Calculated properties

r2SCAN+rVV10 run on monolayer GaSe on Ru(10-11) finished: work of separation without relaxation = 1.311 J m-2, interlayer spacing at the contact = 2.124 angstrom, contact work function = 4.991 eV, vacuum level shift on adding the 2D layer = -0.677 eV
r2SCAN+rVV10 run on Ta(110)/1L-MoS2 (remark: the sheet didn't stay whole) finished: work of separation without relaxation = 2.520 J m-2, interlayer spacing at the contact = 1.96 angstrom, contact work function = 4.932 eV, vacuum level shift on adding the 2D layer = 0.017 eV
r2SCAN+rVV10 run on 1T-TaS2/1L-ZrNCl finished: work of separation without relaxation = 0.240 J m-2, interlayer spacing at the contact = 3.283 angstrom, contact work function = 5.204 eV, vacuum level shift on adding the 2D layer = -0.022 eV
r2SCAN+rVV10 run on Au(100)/1L-MoTe2 finished: work of separation without relaxation = 0.828 J m-2, interlayer spacing at the contact = 2.773 angstrom, contact work function = 5.183 eV, vacuum level shift on adding the 2D layer = -0.826 eV
r2SCAN+rVV10 run on Ir(100)/1L-SnO finished: work of separation without relaxation = 2.770 J m-2, interlayer spacing at the contact = 2.109 angstrom, contact work function = 5.751 eV, vacuum level shift on adding the 2D layer = -1.157 eV
r2SCAN+rVV10 run on monolayer WSSe (S side down) on TaN(110) finished: work of separation without relaxation = 1.399 J m-2, interlayer spacing at the contact = 2.491 angstrom, contact work function = 4.334 eV, vacuum level shift on adding the 2D layer = -0.592 eV
r2SCAN+rVV10 run on Cr(110)/1L-WSe2 finished: work of separation without relaxation = 1.439 J m-2, interlayer spacing at the contact = 2.351 angstrom, contact work function = 4.863 eV, vacuum level shift on adding the 2D layer = -0.692 eV
r2SCAN+rVV10 run on Bi(0001)/1L-SnO finished: work of separation without relaxation = 0.319 J m-2, interlayer spacing at the contact = 2.955 angstrom, contact work function = 4.128 eV, vacuum level shift on adding the 2D layer = -0.161 eV